First-principles data

calcite-type ZnCO3 / HSE06 / computed largest eigenvalue gap in the neighborhood of the Fermi level 5.638 eV / computed occupied-unoccupied gap 5.638 eV
InAlPAs (space group P3m1), neutral In vacancy, 36-atom cell, from the pure elements / r2SCAN (remark: doubtful) / formation energy E_f 3.21 eV
orthorhombic VSnO4 (space group #65), neutral Vac_V, 24-atom cell / PBEsol / avg. 1NN radial relaxation around the defect (+ outward, − inward) 0.152 Å / largest displacement of a host atom 0.326 Å
orthorhombic CdMg3SeTe3 (space group #25) / LDA / Hill shear modulus 13.34 GPa / Young's modulus (Voigt–Reuss–Hill average) 36.32 GPa / Poisson's ratio (Voigt–Reuss–Hill average) 0.361 / longitudinal acoustic velocity (polycrystalline average) 3.783 km s⁻¹ / transverse elastic wave velocity in the polycrystal 1.762 km s⁻¹ / Debye temperature ΘD from the average sound velocity 187.5 K